Within r²SCAN+rVV10, the reaction H(g) + F* → HF(g) (abstraction by a radical) at a surface Si atom on 4H-SiC (0001) surface with the remaining sites H-covered (with an H-terminated Si neighbour, 0.98 nm² supercell) is found to have a TS distance between the H and F atoms that become bonded of 1.06 Å, a transition-state interatomic distance of the Si–F bond broken in the reaction of 1.89 Å and a lower limit of the transition-state imaginary frequency of 846 cm⁻¹.
The reaction O-H* + MoOF4 → O-MoOF3* + HF on model ruthenium native oxide, disordered RuO2 on Ru(0001), OH density 3.8 per nm² (cell footprint 1.57 nm²) was studied in r²SCAN+rVV10 (remark: one patch of a glass that a learned potential made), where its H–F separation at the saddle point for the bond that forms equals 1.09 Å, its Mo–O separation at the saddle point for the bond that forms equals 1.86 Å, its O–H separation at the saddle point for the bond that breaks equals 1.28 Å, its Mo–F separation at the saddle point for the bond that breaks equals 2.78 Å, its lower limit of the transition-state imaginary frequency equals 178 cm⁻¹ and its ΔZPE‡ relative to the separated reactants equals -0.09 eV.
The reaction O-H* + MoF6 → O-MoF5* + HF on β-Si3N4(0001) with surface group densities of 6.0 nm⁻² (OH) and 6.0 nm⁻² (NH) (cell footprint 1.50 nm²) was studied in r²SCAN+rVV10 (remark: the slab has a lower form), where its H–F separation at the saddle point for the bond that forms equals 1.14 Å, its Mo–O separation at the saddle point for the bond that forms equals 2.01 Å, its O–H separation at the saddle point for the bond that breaks equals 1.21 Å, its Mo–F separation at the saddle point for the bond that breaks equals 2.34 Å, its lower limit of the transition-state imaginary frequency equals 509 cm⁻¹ and its ΔZPE‡ relative to the separated reactants equals -0.08 eV.
The reaction O-H* + MoOF4 → O-MoOF3* + HF on amorphous WO3 with 4.1 OH per nm² (a model of tungsten's native oxide) (1.46 nm² cell) was studied in r²SCAN+rVV10 (remark: an unconfirmed saddle; one patch of a glass that a learned potential made), where its H–F separation at the saddle point for the bond that forms equals 1.16 Å, its Mo–O separation at the saddle point for the bond that forms equals 1.98 Å, its O–H separation at the saddle point for the bond that breaks equals 1.17 Å, its Mo–F separation at the saddle point for the bond that breaks equals 2.14 Å and its lower limit of the transition-state imaginary frequency equals 134 cm⁻¹.